DFT results

When Sr4Bi2S (I4/mmm) is calculated with HSE, the calculated Eg (direct) is 0.88 eV and the calculated band gap with SOC is 0.40 eV.

We ran r2SCAN+rVV10 on Zr2CoCuSn2 (P3m1) and found that its largest atom-resolved magnetic moment is 0.70 Bohr magnetons, its magnetization is 0.00 T, its magnitude of the spin polarisation P at the Fermi energy is 0.00 % and its FM stabilisation energy against the most favourable competing order is -5 meV per magnetic atom.

When Pb2Zr3O8 (C2/m) is calculated with r²SCAN, the ΔEf is -2.88 eV/atom.

When PrLuSe3 (Cmcm, no. 63) (start: r²SCAN) is calculated with G0W0@r2SCAN (remark: 4f levels left out), the lowest direct r2SCAN+G0W0 bandgap is 2.05 eV and the ΔEg (direct minus fundamental, G0W0 from r²SCAN) is 0.48 eV.

When scandium aluminate perovskite (121) (Pnma, no. 62) is calculated with r²SCAN, the E_surf is 1.67 J m-2.

We ran r2SCAN+rVV10 on Ca2ScPt7As3 (118) (I-4m2, no. 119) and found that its E_surf is 1.44 J m-2.

When AgVOF4 (P21/c) is calculated with an optimally tuned hybrid (PBE-based, with a spin-orbit correction), the calculated energy difference ΔEg between the smallest direct and fundamental band gaps using the optimally tuned (OT) hybrid is 0.00 eV.

We ran r²SCAN on ThGa2 (105) (I41/amd, no. 141) and found that its E_surf is 1.37 J m-2.

When monoclinic lithium manganese(III) oxide (C2/m, no. 12) (start: r²SCAN) is calculated with spin-polarised G0W0@r2SCAN (with PBEsol+U's spin-orbit coupling added), the QP gap Eg (G0W0/r2SCAN, with spin-orbit interaction) is 3.32 eV, the conduction band edge spin splitting (r2SCAN+G0W0 with SOC) is 0.00 eV and the onset of unoccupied d states measured from the conduction band bottom (G0W0+SOC, r2SCAN starting point) is 0.00 eV.

When CsNaTe (P4/nmm, no. 129) is calculated with HSE06+D3, the average volume per atom is 37.1 Å³/atom.

We ran r2SCAN+rVV10 on LaSbO4 (lanthanum orthoantimonate) (P21/c, no. 14) and found that its rigidity modulus is 50 GPa and its Young's modulus (Y) is 126 GPa.

We ran r2SCANh on Sn8O8(SO4)7(SeO4) (C2, no. 5) and found that its calculated band gap is 4.56 eV.

We ran r²SCAN on L21 Ni2NbAl (110) (remark: on (110), N next to Nb, H to Nb and Ni) and found that its r2SCAN NH3* dissociation barrier is 0.92 eV, its DFT-r2SCAN energy of side-by-side NH3 dissociation products is -1.80 eV and its transition-state (TS) energy for NH3 splitting at the r2SCAN level is -0.406 eV.

When a sodium interstitial defect in ordered Mg0.75Hg0.25S (P-43m, no. 215) is calculated with the study of a defect (r2SCAN, against HSE06's band edges, with one trapped carrier's self-interaction removed), the defect formation energy for a midgap Fermi level, minimized over the allowed atomic chemical potentials is 0.94 eV and the formation energy of the interstitial with the Fermi level at midgap, referenced to the pure element is -0.90 eV.

When MgCd3O4 (P-43m) is calculated with derived from a search for surface states (r2SCAN), the surface-to-bulk band gap ratio (semilocal DFT) is 70 %.

We ran r²SCAN on LaYPd4 (Cmcm) and found that its compression modulus is 104 GPa.

We ran the study of adsorption in the RPA (on RPBE's orbitals and structures) on ZrSb (100) (P213, no. 198) and found that its RPA energy of atop CO relative to its most stable non-atop site is 0.26 eV.

We ran r2SCAN+rVV10 on CaPb15Se16 (Im-3m, no. 229) and found that its rigidity modulus is 30 GPa and its Young's modulus (Y) is 77 GPa.

We ran r2SCAN+rVV10 on LaMg3Ir (P21/m, no. 11) and found that its compression modulus is 54 GPa.

When Sr16Y7AlTa8O48 (I4/m, no. 87) is calculated with r²SCAN, the density is 6.39 g/cm^3, the energy relative to competing phases is 30 meV per atom and the cohesive energy Ec is 6.67 eV/atom.

We ran r2SCAN+rVV10 on a (100)-oriented surface of PdPS (palladium phosphide sulfide) (Pbcn, no. 60) and found that its E_surf is 0.24 J m-2.

When ZnSiF6 (zinc silicofluoride) (R-3, no. 148) is calculated with r2SCAN+rVV10 (remark: or more), the closest approach in energy of the next band to the lowest conduction band in the vicinity of the CBM is 5.00 eV and the energy of the next band above the CBM at the same k-point, relative to the CBM is 5.00 eV.

We ran HSE on Ba2Ti11O24 (P-1) and found that its magnetization M is 0.00 Bohr magnetons per atom.

When a (110)-oriented surface of YSeF (yttrium fluoroselenide) (Cmcm, no. 63) is calculated with r²SCAN, the E_surf is 0.54 J m-2.

When CsCd(NO3)Br2 (P63/mmc, no. 194) is calculated with r2SCAN+rVV10, the energy of the next band above the CBM at the same k-point, relative to the CBM is 0.09 eV, the smallest separation ΔE_min to the next band for near-edge hole states is 0.00 eV, the mh* along the lightest direction is 3.58 m0, the mh* along the heaviest direction is 5.33 m0, the absolute VBM offset between spin channels is 0.00 eV and the vertical energy spacing from the valence band edge to the next band below is 0.17 eV.

When ordered CaMg0.5Zn1.5 (R-3m, no. 166) is calculated with r2SCAN+rVV10, the average volume per atom is 21.2 Å³/atom.

We ran r²SCAN on Hf4BN3 (Cmcm, no. 63) and found that its rigidity modulus is 164 GPa and its Young's modulus (Y) is 406 GPa.

When In2SnTe (Cmcm, no. 63) is calculated with r2SCAN+rVV10, the compression modulus is 44 GPa.

When orthorhombic BiSbSe3 is calculated with r2SCAN+rVV10, the compression modulus is 30 GPa.

When Ca9Sn3O2 (0001) (P-3m1, no. 164) is calculated with r²SCAN, the r2SCAN molecular adsorption energy of NH3 is -1.03 eV.

We ran DD-RSH-CAM with spin-orbit coupling on InCl3 (Cmcm) and found that its calculated energy by which the lowest direct gap exceeds the band gap with the DD-RSH-CAM functional is 0.03 eV.

We ran r2SCAN+D4 on Ag2IF·H2O (P21) and found that its density is 5.68 g/cm^3 and its energy relative to competing phases is -13 meV per atom.